DFT results

Calculations on the (11-20) surface of CdZnSeTe in R3m (12.7 Å film) with PBE+D4 yield an ionisation energy of 5.13 eV. With LDA, we obtain for a Pb-on-Sn substitution in hexagonal ordered Si0.5Ge0.25Sn0.25 in P-6m2, #187 (1 in 8) an average DOS within approximately ±0.4 eV of the Fermi level of 0.125 states/eV per atom.